InGaZnO4 (amorphous), In atom (bonded to 5 O; to 6 O without the defect; 2.87 Å from the defect) at interstitial H (charge -1; as H on metal; nearest metals Zn at 1.7 Å, In at 1.9 Å, Zn at 2.7 Å, In at 2.9 Å and Ga at 3.3 Å) | DFT (r2SCAN) (remark: not checked against measurements; a learned potential made the glass; usually not the lowest form at this charge; includes a lasting rearrangement of the glass; without the cell's charged background, about 0.2 eV higher per unit of positive charge; with the core hole its sign may differ) | ΔEB(In 1s, initial state) with respect to the pristine-film In average: -0.13 eV | initial-state In 1s core-level binding energy shift relative to the same atom in the defect-free structure: -0.13 eV
cyclo[CCHCHCHCHCH](ads) + O(ads) → cyclo[CCCHCHCHCH](ads) + OH(ads) on Mo(321) | RPBE//rev-vdW-DF2 (remark: not checked against measurements) | reaction energy at infinite separation of the adsorbed species: 0.07 eV
an O vacancy near the interface of HfO2/SiO2 on Si(110), 1.6 Å into the amorphous SiO2 from interface 2, the first interface of SiO2 with HfO2, at a site bonded to 2 Si | HISS (remark: one site in one model; not converged with the cell's size; the same calculation in HSE06 missed its lab check) | effective correlation energy U (negative for negative-U behavior), charge state +1: -2.83 eV
gaseous PbH3, name: lead trihydride | ωB97M-V without VV10//ωB97X-D3(BJ) (remark: not checked against measurements) | average static electronic dipole polarizability: 7.62 Å³
formation of SiH2ClSiHCl2 from SiHCl3 and SiH2 via gas-phase insertion | PBE0-D3(BJ)//ωB97X-D3(BJ) (remark: the same calculation in ωB97M-V missed its lab check on activation energies) | activation enthalpy at 298 K relative to the separated reactants on the singlet surface: -41.1 kJ mol⁻¹
adsorbate-free Ru (0001) facet, B atom (in BCl2; bonded to 2 Cl, and to 3 Ru of the surface) of reacted BCl3 (split into BCl2 (on Ru) and Cl (on Ru)), at a coverage of 0.99/nm² | PBEsol ΔSCF on r²SCAN+rVV10 geometries (remark: not checked against measurements; other products may be lower) | work-function-corrected B 1s binding energy shift vs. B with 3 bonded Cl neighbours in BCl3 vapour (Φ of the adsorbate-free surface added): -4.45 eV
zircon-type ZrSiO4, La replacing Zr (La_Zr), ground-state structure at each charge state q | hybrid DFT (HSE06) (remark: the supercell may bias an open shell's anisotropy; not checked against measurements) | lowest diagonal component of the elastic dipole tensor in its principal axes, for charge state +1 and a Fermi level at the valence band edge (positive if it swells the crystal): 24.3 eV | middle eigenvalue of the elastic dipole tensor, charge state +1, EF at the valence band maximum (positive for lattice expansion): 25.2 eV | highest elastic dipole principal value for the defect with charge +1, Fermi level at the top of the valence band (expansion positive): 31.6 eV
regular silicon-silicon bond with extra chlorine close to the interface between SiO2 and Si(001) (model 2), Si side of interface 1, d = 1.9 Å | hybrid DFT (HSE06) (remark: one site in one model; the defect moves or rebonds away from this site; includes a wider rearrangement of the stack; not checked against measurements) | binding energy of Cl relative to a free Cl atom (positive if bound), charge state +1 before and after binding: 3.34 eV | Eb vs. free Cl atom (EF = EV of Si, positive if bound): 2.00 eV
amorphous SiO2 with 4.1 OH/nm², reaction O-H* + Hf(MeCp)2Me2 → O-Hf(MeCp)2Me* + CH4 (Hf(MeCp)2Me2 = dimethylbis(methylcyclopentadienyl)hafnium) at a full inhibitor layer of bis(dimethylamino)dimethylsilane (bound by SiMe2(NMe2)2 + H* → SiC4H12N* + C2H7N; 2.1 per nm²), less one molecule per cell,, lateral cell area 1.45 nm², under 10 Pa of gas | transition-state theory on rev-vdW-DF2//r²SCAN+rVV10 (remark: not checked against measurements; one patch of a glass that a learned potential made; the reference layer relaxed to a lower form; the slab has a lower form; with estimated vibrations) | Arrhenius Ea of the reaction from the adsorbed state at 250 °C: 0.87 eV | log10 of the rate constant from the adsorbed state in s⁻¹ at 250 °C: 3.5 | log10(k_−1/s⁻¹) for the reverse step at 250 °C: -8.3 | lg of the reactive collision probability at the surface at 250 °C: -8.2
5-atom titanium cluster supported on bare β-Mo2N(001), most stable flat-lying geometry | DFT (PBEsol) | min. d(Ti–Ti), intracluster: 2.73 Å | shortest distance to a surface N atom: 1.90 Å | Bader net charge on the supported cluster (positive = electron-deficient): 3.23 e | Hirshfeld-partitioned net spin moment on the supported cluster: 0.0 μ_B | E_adh, frozen free-cluster reference (positive = bound): 17.96 eV
P21/c ZrO2 with 12.5% of the cations replaced by La, charge-balanced by O vacancies at 3.12% site concentration, polar-phase (001) in-plane lattice, ε∥ = +2%, this phase in its lowest-energy epitaxial orientation, single quasirandom Zr28La4O62 supercell | r²SCAN+rVV10 (remark: not checked against measurements) | ⟨ε^S⟩, static relative permittivity: 21.0 | low-frequency clamped dielectric constant normal to the film, long and twofold axes in-plane: 23.3 | average ion-clamped dielectric constant ε∞: 4.77 | smallest eigenvalue of the static εr tensor at zero strain change: 18.2 | intermediate principal component of the static permittivity tensor (clamped): 21.4 | highest principal static relative permittivity at constant strain: 23.4
monoclinic (P21/c) Hf0.5Zr0.5O2 with Ba on 6.25% of the cation sites and compensating vacancies on 3.12% of the O sites, clamped to the polar phase's (001) plane at +2% biaxial strain, in its own lowest orientation, one quasi-random Hf15Zr15Ba2O62 cell | DFT (r2SCAN) (remark: not checked against measurements) | calculated energy gap (counting any defect levels): 4.30 eV
the reactant complex of the gas-phase ligand exchange Ti(N(CH3)2)4 + AlH3 → TiH(N(CH3)2)3 + AlH2(N(CH3)2), singlet | ωB97X-D3(BJ) | aluminum–nitrogen distance for the bond that the reaction forms: 1.99 Å | Mayer bond order (MBO) of the Al–N bond created during the reaction: 0.54
ligand exchange [Hf(OH)4(H2O)2] + C2H6O2 → [Hf(C2H5O2)(OH)3(H2O)] + 2 H2O in water, ligand, in any protonation state: ethylene glycol | ωB97M-V/SMD//B3LYP-D4 with no outer waters (remark: not checked against measurements, and ωB97M-V/SMD's mean absolute error on binding constants is 8.1 log units) | log K at 25 °C: 1.2 | standard-state reaction Gibbs free energy (25 °C): -7.0 kJ mol⁻¹
the aqueous cleavage of the Si-O bond of Si(CH3)-O at a corner of the cage Si4O6, whose other corners bear H (a cluster model of a low-k organosilicate) by OH⁻, 3 further explicit waters, etchant at 1 mol/L, associative path | r²SCAN-D4/SMD//B3LYP-D4 (remark: this method missed its lab check) | effective activation Gibbs energy at 25 °C (maximum rise above the lowest preceding minimum, reactants included): 47.9 kJ mol⁻¹ | log10 k (Eyring, per bond, k in s⁻¹, 25 °C, 1 M etchant): 4.4
cubic scandia (Ia-3, no. 206), Cr replacing Sc (Cr_Sc), at the 8a Wyckoff position with 6 O nearest neighbours, average distance 2.12 Å | DFT (r2SCAN) | net atomic charge of Cr from Bader analysis, defect charge state +3: 2.31 e | net atomic charge of Cr from Bader analysis, defect charge state +2: 2.23 e | net atomic charge of Cr from Bader analysis, defect charge state +1: 2.10 e | net atomic charge of Cr from Bader analysis, defect charge state 0: 1.86 e | net atomic charge of Cr from Bader analysis, defect charge state -1: 1.52 e
Ga2O3 (amorphous), O atom (bonded to 3 Ga; 3.71 Å from the defect) at interstitial H (charge +1; as a hydroxyl; nearest metals Ga at 2.4 Å, Ga at 2.5 Å, Ga at 2.6 Å, Ga at 2.6 Å and Ga at 2.7 Å) | HSE06 on r²SCAN geometries (remark: such values missed their lab check; a learned potential made the glass) | oxygen-17 quadrupolar coupling C_Q: 5.90 MHz
diamond cubic Si (Fd-3m), interstitial Nb, in its lowest form at each charge | hybrid DFT (HSE06) | thermodynamic transition level ε(0/-1) relative to the valence band maximum at a hydrostatic volumetric strain of -1.5%: 0.920 eV | thermodynamic transition level ε(0/-1) relative to the valence band maximum at a hydrostatic volumetric strain of +1.5%: 0.968 eV | (0/-1) transition level above the valence band maximum under -2% biaxial (001) in-plane strain, for the lowest-energy orientation: 0.826 eV | thermodynamic transition level (0/-1) relative to the valence band maximum, uniaxial stress along [110] giving -1% strain, energetically preferred orientation: 0.864 eV | thermodynamic transition level (0/-1) relative to the valence band maximum, uniaxial stress along [110] giving +1% strain, energetically preferred orientation: 0.919 eV
bare α-Al2O3(0001), reaction Al* + TaCl5(g) → [1 Ta in Al's place, with 2 Cl adsorbed]* + AlCl3(g) at a top Al atom (originally bonded to 3 O), 1.37 nm² cell | RPBE//r²SCAN+rVV10 (remark: not checked against measurements) | reaction energy of the conversion: -2.12 eV
polar orthorhombic (Pca21) ZrO2 with Ta on 3.12% of the cation sites and N on 1.56% of the anion sites, unstressed, one Zr31TaO63N special quasi-random structure, single-domain, long axis labelled 1, positive 3 along the polarization relative to the fluorite parent phase | r²SCAN+rVV10 (remark: not checked against measurements) | piezoelectric charge constant d33: -2.4 pm/V | piezoelectric charge constant d31: -2.9 pm/V | piezoelectric charge constant d32: -3.1 pm/V | piezoelectric charge constant d15: -3.2 pm/V | piezoelectric charge constant d24: 8.6 pm/V | film piezoelectric modulus d33,f under substrate clamping, along c: -4.27 pm/V
gaseous GaCl2Br, name: bromodichlorogallium | ωB97M-V//ωB97X-D3(BJ) | weight of Br-centered 4p orbitals in the vertical-ionization hole orbital: 89 % | weight of Cl-centered 3p orbitals in the vertical-ionization hole orbital: 10 % | r_rms (ionized orbital, vertical ionization): 1.6 Å
gaseous Ga(O2CH), name: (formato)gallium | binary-encounter-Bethe (BEB) theory on Hartree-Fock orbitals with an ωB97M-V threshold (remark: not checked against measurements) | total electron impact ionisation cross-section at 70 eV: 7.22 Å² | total electron impact ionisation cross-section at 100 eV: 7.33 Å² | total electron impact ionisation cross-section at 200 eV: 6.30 Å² | total electron impact ionisation cross-section at 500 eV: 4.05 Å² | total electron impact ionisation cross-section at 1000 eV: 2.59 Å²
amorphous InGaO_x (In/Ga = 1/1), O atom (bonded to 1 In and 2 Ga; 3.42 Å from the defect) at interstitial H (charge -1; as a hydroxyl; nearest metals Ga at 2.5 Å, In at 2.7 Å, Ga at 2.8 Å, In at 3.1 Å and Ga at 3.3 Å) | DFT (r2SCAN) (remark: such values missed their lab check; a learned potential made the glass; it may ionize in a larger cell; metals trap two of the electrons, and in HSE06 such forms are almost never as stable as charge +1; includes a lasting rearrangement of the glass) | oxygen-17 quadrupolar coupling C_Q: 5.69 MHz | electric field gradient asymmetry parameter: 0.37
gaseous IrF3(OH), name: trifluoro(hydroxo)iridium | ωB97M-V without VV10//ωB97X-D3(BJ) (remark: not checked against measurements) | average static electronic dipole polarizability: 7.11 Å³
bare (110) face of tungsten, reaction Hf(OiPr)4 → C12H27HfO4* + H* (by C-H scission; Hf(OiPr)4 = tetraisopropoxohafnium) at a full inhibitor layer of acetylacetone (enol) (bound by Hacac → C5H7O2* + ½ H2; 2.7 per nm²), lateral cell area 1.48 nm², under 10 Pa of gas | transition-state theory on optB88-vdW//r²SCAN+rVV10 (remark: not checked against measurements; with estimated vibrations) | Arrhenius Ea of the reaction from the adsorbed state at 250 °C: 2.16 eV | log10 of the rate constant from the adsorbed state in s⁻¹ at 250 °C: -11.2 | log10(k_−1/s⁻¹) for the reverse step at 250 °C: 7.1 | lg of the reactive collision probability at the surface at 250 °C: -21.1
monoclinic hafnia, H–vacancy complex (H_i–Va_O), charge -1, at a 4-fold site of O, C1 symmetry, local vibrational mode: the highest of 3 | RPBE at r²SCAN's lattice | vibrational frequency in the harmonic approximation: 1469 1/cm
layered hexagonal (held flat) Ga0.75Sc0.25N with Lu on 8.33% of the cation sites, stress-free, one quasi-random Ga32Sc12Lu4N48 cell | DFT-LDA (remark: not checked against measurements) | energy above the wurtzite phase: 195.8 meV per formula unit
aqueous equilibrium [In(H2O)6]³⁺ + P2O7⁴⁻ ⇌ [In(HP2O7)(OH)(H2O)3]⁻ + 2 H2O, ligand, in any protonation state: pyrophosphate | PBE0-D3(BJ)/SMD//B3LYP-D4 with no outer waters (remark: the same calculation in ωB97M-V/SMD missed its lab check; the method's mean absolute error on like measurements is 8.8 log units) | binding constant expressed as log10 K at 25 °C: 43.4
amorphous 2:1:3 indium-gallium-zinc oxide, In atom (bonded to 6 O; 3.65 Å from the defect) at an O vacancy holding two H (charge 0; as two H on metals; the missing O was bonded to 1 In and 2 Zn; nearest metals Zn at 2.2 Å, In at 2.2 Å, Zn at 2.4 Å, In at 2.9 Å and Zn at 3.2 Å) | HSE06 on r²SCAN geometries (remark: such values missed their lab check, which had only other elements; a learned potential made the glass) | indium-115 quadrupolar coupling C_Q: -225 MHz
AlN(10-10) with one NH2 on each surface Al atom and one H on each surface N atom, C atom (in C4H10AlO; bonded to 3 H and Al) of the adsorbed product of the step N-H* + AlMe2(OiPr) → N-AlMe(OiPr)* + CH4, at a coverage of 1.08/nm² | r²SCAN+rVV10 (remark: the product may have lower forms) | d_min(C–H): 1.09 Å | maximum bond distance r_max(C–H): 1.10 Å | internuclear distance of the carbon-aluminum bond: 1.98 Å | height z (z = 0 at the top heavy atom of the adsorbate-free surface): 1.4 Å
SiH3(NiPr2) on a-Si3N4 with 4.3 NH2 and 4.3 NH per nm², molecular adsorption, coverage 0.86 nm⁻² | HSE06-D3//r²SCAN+rVV10 (remark: not checked against measurements; one small patch, and a learned potential made the glass; the surface is metastable, as it has a lower form) | ΔE_ads (negative means binding): -0.81 eV
4H-silicon carbide, Be replacing Si (Be_Si), 4H, hexagonal silicon site, -2 charge state, defect density 1e20 cm⁻³, electron-phonon scattering neglected, isotropic average | PBEsol (partly with r²SCAN force constants) + T-matrix and Boltzmann transport (remark: the same calculation in r2SCAN missed its lab check on dopants that give free carriers; the defect's scattering is probably a little low; the change in the bonds probably reaches beyond the atoms calculated) | relative decrease in lattice thermal conductivity κL at room temperature: 22 % | excess thermal resistivity at room temperature: 0.66 m K/kW